- In₅Al₂N₃As₄ in R3m, Mg_In defect (site 5 of 5), 1 out of 15: SG4 average DOS within approximately ±0.4 eV of the Fermi level 0.099 states/eV per atom
- Pt₂CuAl₃ in P4̄m2, Pb_Pt defect, 1 out of 8: r2SCAN meta-GGA average DOS within approximately ±0.4 eV of the Fermi level 0.398 states/eV per atom
- WMoCrC3 in P-6, Ni substituting for Cr, 1 in 6: HSE06 hybrid DFT average DOS within approximately ±0.4 eV of the Fermi level 0.220 states/eV per atom
- η-Ti₄Cu₂O: HSE06 hybrid DFT average DOS within approximately ±0.4 eV of the Fermi level 0.344 states/eV per atom, spin polarization around the Fermi energy -13.83 %, largest on-site spin moment 0.481 Bohr magnetons
- Sr₂Au₃Ga₄Sb in C222, Si_Ga defect (site 2 of 3), 1 out of 12: DFT (PBEsol) average DOS within approximately ±0.4 eV of the Fermi level 0.360 states/eV per atom
- InGa₂ in Fd3̄m, Sn_Ga defect, 1 out of 16: r2SCAN meta-GGA (remark: doubtful) average DOS within approximately ±0.4 eV of the Fermi level 0.417 states/eV per atom
- Rh₃Zn in R3̄m, Au_Zn defect (site 2 of 2), 1 out of 9: r2SCAN+SOC average DOS within approximately ±0.4 eV of the Fermi level 1.127 states/eV per atom
- Ti6Al2C in Fm-3m: r2SCAN meta-GGA average DOS within approximately ±0.4 eV of the Fermi level 0.935 states/eV per atom, spin polarization around the Fermi energy -16.58 %, largest on-site spin moment 0.278 Bohr magnetons
- La₃Al₂O₇ in I4/mmm: HSE06 hybrid DFT average DOS within approximately ±0.4 eV of the Fermi level 0.137 states/eV per atom
- Sc3Ir3BGe2 in P31m, neutral B-on-Ge antisite, 27-atom cell: DFT (PBEsol) average DOS within approximately ±0.4 eV of the Fermi level 0.335 states/eV per atom
- YbZn2As2 in P-3m1: MS1 (remark: doubtful) average DOS within approximately ±0.4 eV of the Fermi level 0.013 states/eV per atom
- rocksalt scandium monosulfide in Fm3̄m: MS-B86bl average DOS within approximately ±0.4 eV of the Fermi level 0.533 states/eV per atom
- TiIr₂Al in I4/mmm, Ag_Ir defect, 1 out of 16: r2SCAN+SOC average DOS within approximately ±0.4 eV of the Fermi level 0.345 states/eV per atom
- RhCuZn₆ in Pmm2: DFT (PBEsol) average DOS within approximately ±0.4 eV of the Fermi level 0.295 states/eV per atom
- Rb₂TcF₆ in P3̄m1, Fᵢ[0] defect, 27-atom supercell: N12 (remark: doubtful: the average over energy may be far from the value at the Fermi level itself, and can even change the other way) average DOS within approximately ±0.4 eV of the Fermi level 0.796 states/eV per atom
- HfTiN in P3m1, O substituting for N, 1 in 9: r2SCAN meta-GGA average DOS within approximately ±0.4 eV of the Fermi level 0.663 states/eV per atom
- Sc₂Ir₂O₇ in Fd3̄m, vanadium-for-Ir substitution, 1 out of 8: DFT (PBEsol) average DOS within approximately ±0.4 eV of the Fermi level 0.481 states/eV per atom, spin polarization around the Fermi energy -3.63 %, total spin magnetic moment of the cell 1.208 Bohr magnetons, largest on-site spin moment 0.267 Bohr magnetons
- SrYAl₄ in F4̄3m: MS1 average DOS within approximately ±0.4 eV of the Fermi level 0.490 states/eV per atom
- Hf₄TaSSe₉ in P1, Va_Se[0] defect (site 9 of 9), 30-atom supercell: HSE06+D3(BJ) average DOS within approximately ±0.4 eV of the Fermi level 0.104 states/eV per atom
- MnZnFe₄O₈ in F4̄3m: r2SCAN meta-GGA (remark: doubtful: the average over energy may be far from the value at the Fermi level itself, and can even change the other way) average DOS within approximately ±0.4 eV of the Fermi level 0.308 states/eV per atom
- HfTi3Mo4N4 in I4mm: r2SCAN+D3(BJ)-ATM average DOS within approximately ±0.4 eV of the Fermi level 0.495 states/eV per atom, mixing enthalpy with respect to P4/nmm HfMoN and P4/nmm TiMoN 16.35 meV per atom
- Mn₇Fe in Fm3̄m: DFT-LDA average DOS within approximately ±0.4 eV of the Fermi level 1.435 states/eV per atom, largest on-site spin moment 0.000 Bohr magnetons
- A15 Ti3Ir in Pm-3n, Zr substituting for Ir, 1 in 8: DFT (PBEsol) average DOS within approximately ±0.4 eV of the Fermi level 1.327 states/eV per atom
- Nb₁₂Pd₃In in Pmmm, Va_Nb[0] defect (site 4 of 5), 32-atom supercell: DFT (PBEsol) average DOS within approximately ±0.4 eV of the Fermi level 1.061 states/eV per atom
- PtTiNb2S8 in P3m1: r2SCAN-L average DOS within approximately ±0.4 eV of the Fermi level 0.392 states/eV per atom
- CdSn2Te3 in I4/mmm, Ge substituting for Sn, 1 in 10: DFT (PBEsol) average DOS within approximately ±0.4 eV of the Fermi level 0.224 states/eV per atom
- KTlAu₂Te₂ in P3̄m1: mBEEF average DOS within approximately ±0.4 eV of the Fermi level 0.062 states/eV per atom
- ZrCuGaGe in P4/nmm: SOGGA average DOS within approximately ±0.4 eV of the Fermi level 0.460 states/eV per atom
- BaAg2 in Cmmm, Zn substituting for Ag, 1 in 16: r2SCAN meta-GGA (remark: doubtful) average DOS within approximately ±0.4 eV of the Fermi level 0.438 states/eV per atom
- La3GaO in Pm-3m: r2SCAN meta-GGA average DOS within approximately ±0.4 eV of the Fermi level 0.650 states/eV per atom
- ScNiSn in P6̄2m, Va_Sn[0] defect, 27-atom supercell: DFT (PBEsol) average DOS within approximately ±0.4 eV of the Fermi level 0.500 states/eV per atom
- Ba₃GaO₅ in I4/mcm, F_O defect (14-fold site), 1 out of 20: HSE06 hybrid DFT average DOS within approximately ±0.4 eV of the Fermi level 0.734 states/eV per atom